Formula & Symmetry & System & Functional & Remark & Result & measured \\
\hline
HfMoSn2Se8 & C2/m & - & LDA & not the ground state; doubtful: it includes the strain energy of another functional's geometry & formation energy per atom -0.53 eV per atom & - \\
LuPPt (11-20) & P-6m2 & 4.1 Å thick film & HSE12s+SOC & doubtful: it includes the strain energy of another functional's geometry & E_surf 1.57 J m⁻² & - \\
MgO6Pd3 & Cmmm & neutral vacant magnesium site, 40-atom host supercell, chemical potentials taken from the elemental phases & r2SCAN+rVV10 & - & formation energy E_f 8.53 eV & - \\
ferroelectric lithium niobate & - & ruthenium on the lithium site, Ru doping level: 25% & WC & - & calculated largest gap near EF 1.375 eV; calculated E_gap (HOMO-LUMO) 0.000 eV & LiNbO3 (R3c): optical gap 3.9 eV (single crystal, 298 K, approximate, absorption edge near 320 nm, undoped, unreduced) \\
infinite-layer SrCuO2 & P4/mmm & - & PBEsol & - & second-order elastic constant C33 174.7 GPa; second-order elastic constant C44 54.61 GPa; VRH Poisson's ratio 0.257; longitudinal wave speed cL in a polycrystal 6.104 km/s; transverse wave speed cT in a polycrystalline solid 3.490 km/s; Debye temperature ΘD from the average sound velocity 490.9 K & - \\
PtRh4Ta5 (110) & P4/mmm & 4.0 Å thick film & PBEsol & - & D(E) averaged from about 0.2 eV below to about 0.2 eV above EF 0.976 states/eV per atom & - \\
AsH3K3Na3P2 & R3 & - & r2SCAN & - & conduction-band effective mass 0.29 m₀ & - \\
Ru2ZnAl3 & P4/mmm & (101) surface, 5.8 Å film & r2SCAN & - & work function Φ 3.94 eV & - \\